{"compound": "Fe3As2O8", "space_group": "P-1", "system": "+1% biaxial strain in the (001) plane", "method": "HISS", "magnetic moment [μB/atom]": 0.9}
{"compound": "hexagonal bromide of Millon's base", "method": "HSE06", "volume [Å³/atom]": 27}
{"compound": "zinc metagermanate ilmenite", "system": "+0.75% shear strain between [0001] and [1-100]", "method": "PBEsol", "remark": "doubtful", "hole mass (harmonic mean over directions) [m_e]": 2.045}
{"compound": "SrCoCuZn", "space_group": "R3m", "method": "PET-OMat-S (machine-learned potential)", "remark": "doubtful: the cell is unstable against strain in DFT", "elastic constant C44 [GPa]": 12.24, "Poisson's ratio (Hill average)": 0.301, "longitudinal speed of sound in a polycrystal [km/s]": 3.945, "transverse speed of sound in a polycrystal [km/s]": 2.103, "elastic Debye temperature [K]": 257.0}